* clean (110) surface of molybdenum, F atom (bonded to 3 Mo of the surface; one of 3 alike) of reacted NF3 (split into N (on Mo) and 3 × F (on Mo)), surface coverage 0.89 nm⁻²: RPBE ΔSCF on r2SCAN+rVV10 geometries (remark: its lab check passed, but had no case like this; other products may be lower) BE(F 1s) relative to the Fermi edge with single-line experimental calibration 684.68 eV
* α-cristobalite SiO2(101) with 4.9 Q³ silanols/nm², F atom (bonded to Ta; F-Ta 1.87 Å; one of 4 alike) of intact adsorbed TaF5, surface coverage 0.61 nm⁻²: HSE06 ΔSCF on r2SCAN+rVV10 geometries (remark: its lab check passed, but had no case like this) F 1s core ionization energy (relative to the vacuum level of the surface with no adsorbate, calibrated using one experimental peak) 691.60 eV
* bare α-Al2O3(0001), F atom (bonded to W, and to Al of the surface; F-W 2.22 Å, F-surface Al 1.75 Å) of intact adsorbed WF6, coverage 0.73 per nm²: PBEsol ΔSCF on r2SCAN+rVV10 geometries (remark: its lab check passed, but had no case like this; partly dissociated, with a bond stretched by over 18%; at best metastable, as a reacted form is lower; a bond of the surface opens) F 1s core ionization energy (relative to the vacuum level of the surface with no adsorbate, calibrated using one experimental peak) 691.23 eV
* clean (110) surface of tungsten, F atom (bonded to Hf, and to W of the surface; one of 3 alike) of intact adsorbed HfF4, surface coverage 0.88 nm⁻²: PBEsol ΔSCF on r2SCAN+rVV10 geometries (remark: its lab check passed, but had no case like this) BE(F 1s) relative to the Fermi edge with single-line experimental calibration 684.90 eV
* clean RuAl(110), F atom (bonded to Al and Ru of the surface; one of 2 alike) of reacted SF6 (split into F3S (on Ru), 2 × F (on Al and Ru) and F (on Al)), surface coverage 1.00 nm⁻²: PBEsol ΔSCF on r2SCAN+rVV10 geometries (remark: its lab check passed, but had no case like this; other products may be lower) BE(F 1s) relative to the Fermi edge with single-line experimental calibration 684.02 eV
* clean Si-Co-Si trilayer-terminated CoSi2(111), F atom (in CF; bonded to C) of reacted CF2 (split into CF (on Co and Si) and F (on Si)), surface coverage 0.91 nm⁻²: r2SCAN ΔSCF on r2SCAN+rVV10 geometries (remark: its lab check passed, but had no case like this; other products may be lower) BE(F 1s) relative to the Fermi edge with single-line experimental calibration 684.68 eV
* surface-hydroxylated m-HfO2(-111) (2.3 OH_t and 2.3 OH_br per nm²), F atom (bonded to H, and to Hf of the surface; donating an H bond to O) of intact adsorbed HF, surface coverage 0.76 nm⁻²: HSE06 ΔSCF on r2SCAN+rVV10 geometries (remark: its lab check passed, but had no case like this; at best metastable, as a reacted form is lower) F 1s core ionization energy (relative to the vacuum level of the surface with no adsorbate, calibrated using one experimental peak) 691.68 eV
* clean (111) surface of rhodium, F atom (bonded to Ti) of intact adsorbed TiF4, surface coverage 1.01 nm⁻²: RPBE ΔSCF on r2SCAN+rVV10 geometries (remark: its lab check passed, but had no case like this) BE(F 1s) relative to the Fermi edge with single-line experimental calibration 683.78 eV
* clean (0001) surface of ruthenium, F atom (bonded to 3 Ru of the surface; one of 2 alike) of reacted F2 (split into 2 × F (on Ru)), surface coverage 0.99 nm⁻²: RPBE ΔSCF on r2SCAN+rVV10 geometries (remark: its lab check passed, but had no case like this; other products may be lower) BE(F 1s) relative to the Fermi edge with single-line experimental calibration 683.19 eV
* Si(100)-(2×1), with one OH and one H on each dimer, and every OH on the same side of the row, F atom (in C2HF3O2; bonded to C; one of 3 alike) of reacted CF3COOH (inserted into a surface Si-Si bond), coverage 0.85 per nm²: HSE06 ΔSCF on r2SCAN+rVV10 geometries (remark: other products may be lower) F 1s core ionization energy (relative to the vacuum level of the surface with no adsorbate, calibrated using one experimental peak) 692.60 eV
* TiN(111), with a full layer of O in the places of the next N, and H on one O in three, F atom (bonded to Ti of the surface; one of 2 alike) of reacted F2 (split into 2 × F (on Ti)), coverage 1.08 per nm²: PBEsol ΔSCF on r2SCAN+rVV10 geometries (remark: its lab check passed, but had no case like this; an idealized termination; other products may be lower) BE(F 1s) relative to the Fermi edge with single-line experimental calibration 684.71 eV
* Al0.25Ga0.75N(0001) with an overlayer of Al2O3, added F atom (bonded to 2 Al at 1.69 to 2.01 Å with an angle of 142°; 1.4 Å into the amorphous Al2O3 from the interface at the N face (000-1) of Al0.25Ga0.75N) at an O vacancy with added 2 F (charge 0; 1.2 Å into the amorphous Al2O3 from the interface at the N face (000-1) of Al0.25Ga0.75N) in a stack: PBEsol ΔSCF on HSE06 geometries (remark: atoms' shifts narrowly missed their lab check; one small model of the interface; the glass has partly ordered) F 1s core-level binding energy with respect to the valence band maximum of Al0.25Ga0.75N, calibrated against one experimental line 685.19 eV
* pristine am-InGaZnO4 surface, F atom (in a molecule with no bond to the surface; bonded to H; donating an H bond to O) of intact adsorbed HF, surface coverage 0.86 nm⁻²: HSE06 ΔSCF on r2SCAN+rVV10 geometries (remark: its lab check passed, but had no case like this; one small patch, and a learned potential made the glass; at best metastable, as a reacted form is lower) F 1s core ionization energy (relative to the vacuum level of the surface with no adsorbate, calibrated using one experimental peak) 690.72 eV
* bare (0001)-oriented β-Si3N4 surface, F atom (in F4W; bonded to W, and to Si of the surface) of reacted WF6 (split into F4W (on N and Si) and 2 × F (on Si)), surface coverage 0.67 nm⁻²: HSE06 ΔSCF on r2SCAN+rVV10 geometries (remark: its lab check passed, but had no case like this; the surface is metastable, as it has a lower form; other products may be lower) F 1s core ionization energy (relative to the vacuum level of the surface with no adsorbate, calibrated using one experimental peak) 693.33 eV
* clean NiSi(010) (Pnma setting, b the shortest axis), F atom (in C4F6, which has no bond to the surface; bonded to C; F-C 1.30 Å; one of 2 alike) of reacted octafluorocyclobutane (split into C4F6 (with no bond to the surface) and 2 × F (on Si)), surface coverage 0.89 nm⁻²: PBEsol ΔSCF on r2SCAN+rVV10 geometries (remark: its lab check passed, but had no case like this; the thin slab distorts; the surface is metastable, as it has a lower form; other products may be lower; a charge-transfer final state, so the main line may lie higher) BE(F 1s) relative to the Fermi edge with single-line experimental calibration 688.25 eV
* gaseous hexafluoroethane (C2F6), F atom (bonded to C; one of 6 alike), isolated molecule: RPBE ΔSCF on r2SCAN+rVV10 geometries F 1s core ionization energy (vacuum-level reference, calibrated using one measured peak) 694.88 eV, F 1s core-level shift with respect to H-bound F in gaseous HF 0.57 eV
* fluorinated β-Ga2O3(010), with 2.9 terminal F and 8.7 bridging F per nm², surface F atom (bonded to 2 Ga; 0.2 Å below the surface's top heavy atom; one of 4 alike): HSE06 ΔSCF on r2SCAN+rVV10 geometries (remark: its lab check passed, but had no case like this; the surface is metastable, as it has a lower form) F 1s core ionization energy (vacuum-level reference, calibrated using one measured peak) 692.24 eV
* 4H-SiC(0001), with one H on each top Si atom, F atom (in HF, which has no bond to the surface; bonded to H; donating an H bond to F) of reacted XeF2 (split into Xe (with no bond to the surface), HF (with H from the slab, with no bond to the surface) and F (on Si)), coverage 1.02 per nm²: HSE06 ΔSCF on r2SCAN+rVV10 geometries (remark: its lab check passed, but had no case like this; other products may be lower) F 1s core ionization energy (relative to the vacuum level of the surface with no adsorbate, calibrated using one experimental peak) 691.42 eV
* bare C54-phase TiSi2(001), F atom (bonded to C; F-C 1.35 Å; one of 2 alike) of intact adsorbed hexafluorobutadiene, surface coverage 0.64 nm⁻²: r2SCAN ΔSCF on r2SCAN+rVV10 geometries (remark: its lab check passed, but had no case like this; the thin slab distorts; the surface is metastable, as it has a lower form; at best metastable, as a reacted form is lower) BE(F 1s) relative to the Fermi edge with single-line experimental calibration 687.22 eV
* gaseous xenon difluoride (XeF2), F atom (bonded to Xe; one of 2 alike), molecule in isolation: HSE06 ΔSCF on r2SCAN+rVV10 geometries (remark: its lab check passed, but lacked some of these elements) F 1s core ionization energy (vacuum-level reference, calibrated using one measured peak) 691.22 eV, F 1s core-level shift with respect to H-bound F in gaseous HF -3.09 eV
* clean (111) surface of copper, F atom (in F3Ge; bonded to Ge) of reacted GeF4 (split into F3Ge (on Cu) and F (on Cu)), surface coverage 1.14 nm⁻²: PBEsol ΔSCF on r2SCAN+rVV10 geometries (remark: its lab check passed, but had no case like this; other products may be lower) BE(F 1s) relative to the Fermi edge with single-line experimental calibration 684.24 eV
* bare Co(0001), F atom (in F4S; bonded to S; F-S 1.62 Å) of reacted SF6 (split into F4S (on Co) and 2 × F (on Co)), coverage 1.19 per nm²: PBEsol ΔSCF on r2SCAN+rVV10 geometries (remark: its lab check passed, but had no case like this; other products may be lower) BE(F 1s) relative to the Fermi edge with single-line experimental calibration 686.46 eV
* (0001) surface of AlN with three fluorine atoms for every four outermost aluminum atoms, surface F atom (bonded to Al; 0.2 Å below the adsorbate-free surface's top heavy atom) beside reacted HCl (split into Cl (on Al) and H (on F)), surface coverage 1.00 nm⁻²: PBEsol ΔSCF on r2SCAN+rVV10 geometries (remark: its lab check passed, but had no case like this; the slab has an unscreened polarization field; the slab's own field lowers the top's lines by roughly 0.55 eV against the substrate's; other products may be lower) F 1s core ionization energy (relative to the vacuum level of the surface with no adsorbate, calibrated using one experimental peak) 690.81 eV
* clean, distorted cubic TaN(100) surface, F atom (in C4F6; bonded to C; F-C 1.29 Å; one of 2 alike) of reacted octafluorocyclobutane (split into C4F6 (on Ta) and 2 × F (on Ta)), surface coverage 0.65 nm⁻²: PBEsol ΔSCF on r2SCAN+rVV10 geometries (remark: its lab check passed, but had no case like this; the thin slab distorts; the surface is metastable, as it has a lower form; the slab is probably too thin, so it may be 0.4 eV off; other products may be lower) BE(F 1s) relative to the Fermi edge with single-line experimental calibration 689.02 eV